DFT results

Crystal	Space group	System	Functional	Remark	Result
lone Co adatom on the Pd-alloyed Ru(0001) surface, with Pd in 25% of top-layer sites	-	-	transition-state theory on RPBE with r2SCAN+rVV10's prefactor	not checked against measurements; the added element's arrangement is assumed	per-path rate constant for hopping in the lowest-barrier direction at 25 °C 2.1 s⁻¹; per-path rate constant for hopping in the lowest-barrier direction at 100 °C 580 s⁻¹; per-path rate constant for hopping in the lowest-barrier direction at 250 °C 350000 s⁻¹; per-path rate constant for hopping in the lowest-barrier direction at 400 °C 1.2e+07 s⁻¹
ZrN(100) + 4.8 S/nm² (adsorbed on the bare surface)	-	reaction S(g) → S(surface), lateral cell area of 0.84 nm²	RPBE//r2SCAN+rVV10	not checked against measurements; a rebuilt layer, which a real surface needn't reach	avg. reaction energy, zero to current coverage -4.17 eV
(3 1 0) anti-phase boundary with a 1/2[1 -1 1] shift in CsCl-structured OsAl	-	-	r2SCAN	-	areal excess volume 0.09 angstrom; min. Al-Al interatomic distance, d_min 2.74 angstrom; min. Al-Os interatomic distance, d_min 2.52 angstrom; min. Os-Os interatomic distance, d_min 2.60 angstrom
corundum (aluminum(III) oxide)	-	La–Cl complex (La_Al–Cl_O), charge 0, spin 1/2, about C1 symmetry, nucleus: La with 8 O at 2.16 to 2.81 Å and 1 Cl at 2.61 Å, part of the defect and with the most spin	r2SCAN on HSE06 geometries	this charge is never the stable one	Voronoi spin population of the atom 0.322 electrons
cerium-doped P6₃mc ZnO with 2.08% substitution on the zinc sublattice (8.8×10²⁰ dopant atoms/cm³)	-	periodic array of neutral dopants, at the undoped r2SCAN lattice, site symmetry m	r2SCAN	not checked against measurements; another form is close in energy, and other methods may prefer it; the relaxation didn't fully converge	SOC-induced change in EF − E_CBM (undoped host, rigid-band approximation, same electron concentration) 0.000 eV
fluorine-on-oxygen substitutional defect in amorphous indium-gallium-zinc oxide (In:Ga:Zn molar ratio of 1:4:1)	-	at an O site with original Ga–O bond lengths of 1.81, 1.93 and 1.94 Å	HISS	a learned potential made the glass; not checked against measurements; one site in one model	Fermi level, counted upwards from the conduction band minimum, at which the ion takes two electrons and parts into a neutral O vacancy and a distant ion (charge +1) -0.12 eV
SiH2Cl on Si-terminated tetragonal WSi2(112) in the presence of preadsorbed fluorine (14.5 × 10¹⁴ atoms/cm²)	-	simulation cell of 1.24 nm² in the surface plane	r2SCAN+rVV10//rev-vdW-DF2	the same calculation in rev-vdW-DF2 missed its lab check on clean surfaces; the surface itself rearranges; the layer rearranges into a lower form than its reference; the layer has a lower arrangement that the search missed; may include a further rebuilding of the surface	formation energy (gas-phase references: SiH4, HCl, H2) -0.56 eV; change in adsorption energy relative to the clean surface (positive = weaker binding) 1.24 eV
rutile germanium(IV) oxide	-	Ni dopant on a Ge site, charge -2, spin 1, about D2h symmetry, nucleus: Ge with 6 O at 1.81 to 1.93 Å, 2.84 Å from the atom with the most spin, mean of 2 alike	HSE06	-	e²qQ/h of ⁷³Ge -30.8 MHz; electric field gradient asymmetry parameter 0.02; Voronoi spin population of the atom 0.000 electrons; spin-up minus spin-down s occupation in the atom's PAW sphere -0.001 electrons
2H-aluminium nitride	-	Zn–Mg complex (Zn_Al–Mg_Al), charge 0, spin 1, about Cs symmetry, nucleus: Al with 4 N at 1.88 to 1.89 Å, 1.88 Å from the atom with the most spin, mean of 2 alike	PBEsol on HSE06 geometries	-	²⁷Al nuclear quadrupole coupling constant (NQCC) 2.57 MHz; Voronoi spin population of the atom 0.003 electrons
Si(100)-(2×1) with NH2- and H-capped dimer ends, the NH2 ends all on one side of the row	-	recoil ejection of Si from the surface, Si kicked along the outward surface normal, bonded by 4 Si-Si bonds, 3.49 Å beneath the topmost atom, 1.18 nm² supercell, T = 0 K	HSE06 on r2SCAN geometries	the same calculation in r2SCAN missed its lab check on differences between elements' cohesive energies	energy cost of removing a neutral silicon atom with all atomic positions fixed 9.08 eV
Ge(111) with one H on every top Ge atom after H→F exchange of 0.8 per nm²	-	lateral cell area of 1.25 nm²	HSE06//r2SCAN+rVV10	r2SCAN+rVV10 missed its lab check on level shifts	vacuum level shift relative to the unmodified surface, referenced to the electrostatic potential deep in the slab 0.32 eV
a-In–Ga–Zn–O with cation ratio In:Ga:Zn = 3:1:1	-	O atom (bonded to 3 In and 1 Zn; 3.36 Å from the defect) at an O vacancy holding one H (charge -1; as H on metal; the missing O was bonded to 2 In and 2 Zn; nearest metals Zn at 1.9 Å, In at 2.2 Å, In at 2.3 Å, Zn at 2.3 Å and Zn at 3.0 Å)	r2SCAN	such values missed their lab check; a learned potential made the glass; it may ionize in a larger cell; metals trap two of the electrons, and in HSE06 such forms are almost never as stable as charge +1	¹⁷O C_Q 2.01 MHz; quadrupolar asymmetry parameter ηQ 0.24
diffusion of N atoms along the Σ5 (310) symmetric tilt grain boundary ([001] tilt axis) in bcc W	-	-	PBEsol	the same calculation in r2SCAN missed its lab check	interstitial N migration energy along [001] 1.15 eV; interstitial N migration energy along [1-30] 1.36 eV
reaction Sc(MeCp)3(g) + SiH3CH3(g) → ScSi(s) + 3 cyclo[C(CH2)CHCHCHCH](g) + 5/2 H2(g) + CH4(g)	-	-	r2SCAN+rVV10//rev-vdW-DF2	this method missed its lab check, putting depositions too far uphill	ΔEel for the reaction 5.85 eV; reaction free energy at 200 °C with each gas at 1 bar 2.49 eV; reaction free energy at 300 °C with each gas at 1 bar 1.89 eV; reaction free energy at 400 °C with each gas at 1 bar 1.29 eV
α-cristobalite SiO2(101) with 4.9 single silanols per nm²	-	band of the Si-O stretch of OH bonded to Si (mixed with the bend of OH bonded to Si; motion of the slab's own bonds; 8 modes per cell) at the reacting site before the step O-H* + HfI4 → O-HfI3* + HI, 1.6 nm² cell	r2SCAN+rVV10	-	mean internuclear distance r of the bonds taking part in the stretch 1.630 angstrom; bond-parallel Cartesian force constant k∥ between the two bonded atoms 26.4 eV/Å²; share of the assigned vibration in the band 52 %
amorphous In-Ga-Zn oxide (In:Ga:Zn = 1:3:6)	-	O atom (bonded to 2 Ga and 1 Zn at 1.82 to 2.05 Å), defect-free, quenched sample 7	HSE06 on r2SCAN geometries	such values missed their lab check; a learned potential made the glass	¹⁷O C_Q 5.60 MHz
reaction COH* → OH* + C* on Si-terminated HfSi(210) (axes b < c < a)	-	-	r2SCAN+rVV10//rev-vdW-DF2	not checked against measurements; the surface itself rearranges	reaction energy at infinite separation of the adsorbed species -0.96 eV
complex of one oxygen vacancy and 2 fluorine atoms near the a-HfO2/a-InGaZnO4 interface	-	d_int = 2.0 Å (in a-InGaZnO4, from interface #2)	HSE06	one site in one model; the defect moves or rebonds away from this site	total spin magnetisation in charge state +2 0.00 μB
α-gallium mononitride	-	Mn–Ca complex (Mn_Ga–Ca_Ga), charge 0, spin 3/2, about Cs symmetry, nucleus: Ca with 4 N at 2.21 to 2.29 Å, part of the defect, 3.17 Å from the atom with the most spin	r2SCAN on HSE06 geometries	-	CQ(⁴³Ca) -1.41 MHz; Voronoi spin population of the atom 0.003 electrons
RhAl (rhodium aluminide)	Pm-3m, no. 221	Ge diffusion by exchange with a vacancy, on the Al sublattice, in a pair with one Al vacancy	PBEsol on r2SCAN geometries	not checked against measurements; an upper bound; activation energies built on it missed their lab check	migration energy for three-dimensional diffusion 2.24 eV; energy of the highest solute–vacancy exchange transition state above the lowest-energy solute–vacancy pair 1.73 eV
a-Al2O3/a-InGaZnO4 stack	-	O vacancy with 2 N in place of 2 O beside it (charge +2; 0.6 Å into the amorphous Al2O3 from the interface; nearest its centre are N at 0.5 Å, N at 1.1 Å and Al at 1.8 Å) in a stack	PBEsol on HSE06 geometries	atoms' shifts narrowly missed their lab check; one small model of the interface; includes a wider rearrangement of the stack; an unsure alignment; atoms move off their sites	initial-state shift in the 1s binding energy of one oxygen atom caused by the defect centered 2.7 Å away 0.31 eV; initial-state shift in the 2p binding energy of one aluminum atom caused by the defect centered 2.7 Å away 0.28 eV; initial-state shift in the 3d binding energy of one indium atom caused by the defect centered 2.8 Å away 0.42 eV; initial-state shift in the 1s binding energy of one oxygen atom caused by the defect centered 3.1 Å away 0.70 eV; initial-state shift in the 1s binding energy of one oxygen atom caused by the defect centered 3.3 Å away 0.44 eV; initial-state shift in the 1s binding energy of one oxygen atom caused by the defect centered 3.4 Å away 0.63 eV
the reactant complex of the gas-phase protolysis ScBr3 + (CH3)3CNH2 → Sc((CH3)3CNH)Br2 + HBr	-	singlet	PBE0-D3(BJ)//ωB97X-D3(BJ)	not checked against measurements	relative enthalpy at 298 K (vs. separated reactants) -177.1 kJ mol⁻¹
an O vacancy near the interface of amorphous Al2O3 on SnO(001)	-	2.7 Å into the SnO from interface 1	TASK	one site in one model; one charge is only metastable; includes a wider rearrangement of the stack; the same calculation in HSE06 missed its lab check	(+1/0) charge transition level above the VBM of SnO 0.75 eV
bare (111)-oriented platinum surface	-	ordered monolayer of the alkyne C8H6 (R-C≡CH → RCC* + ½ H2, R = phenyl), 4.28 × 10¹⁴ molecules/cm², 2 per cell	optB88-vdW on rev-vdW-DF2 geometries	not checked against measurements	ΔE_rxn per molecule (vs uncoated surface + gas, negative if favourable) -1.55 eV